DFT results

At the optB88-vdW on rev-vdW-DF2 geometries level, an ordered monolayer of the thiol C6H6S (R-SH → RS* + H*, R = phenyl, H* on a surface anion) on clean monoclinic HfO2(001) (remark: not checked against measurements; a small difference, which magnifies errors; at one density or more, includes a rearrangement of the surface) shows a reaction energy per added molecule (on going from 2.53 to 3.79 per nm², negative if favourable) of -1.4 eV.
According to ωB97M-V//r²SCAN+rVV10, an inhibitor layer of chlorotrimethylsilane (bound by SiMe3Cl + H* → SiC3H9* + HCl) on a-Al2O3 with a surface OH coverage of 7.2 per nm² (slab cell with a surface area of 1.11 nm²) (remark: r2SCAN+rVV10 missed its lab check on layers' densities and losses; one patch of a glass that a learned potential made; the slab has a lower form) has a reaction energy per added molecule (from 0 to 0.9 per nm²) of -0.44 eV, a reaction energy per added molecule (from 0.9 to 1.8 per nm²) of -0.46 eV, a reaction energy per added molecule (from 1.8 to 2.7 per nm²) of -0.45 eV and a reaction energy per added molecule (from 2.7 to 3.6 per nm²) of 0.29 eV.
According to rev-vdW-DF2//r²SCAN+rVV10, an inhibitor layer of trichloro(propyl)silane (bound by Si(nPr)Cl3 + H* → SiC3H7Cl2* + HCl) on a-SiO2 with a surface OH coverage of 4.1 per nm² (slab cell with a surface area of 1.45 nm²) (remark: r2SCAN+rVV10 missed its lab check on layers' densities and losses; one patch of a glass that a learned potential made; the slab has a lower form; this layer may not form) has a reaction energy per added molecule (from 0 to 0.7 per nm²) of -0.65 eV, a reaction energy per added molecule (from 0.7 to 1.4 per nm²) of -0.45 eV, a reaction energy per added molecule (from 1.4 to 2.1 per nm²) of -0.40 eV, a reaction energy per added molecule (from 2.1 to 2.8 per nm²) of -0.13 eV and a reaction energy per added molecule (from 2.8 to 3.4 per nm²) of 0.22 eV.
At the rev-vdW-DF2 level, an ordered monolayer of the alkyne C8H6 (R-C≡CH → RCC* + ½ H2, R = phenyl) on clean Cu(111) single-crystal surface (remark: not checked against measurements; a small difference, which magnifies errors) shows a reaction energy per added molecule (on going from 3.64 to 4.55 per nm², negative if favourable) of -1.1 eV and a reaction energy per added molecule (on going from 4.55 to 5.21 per nm², negative if favourable) of -0.4 eV.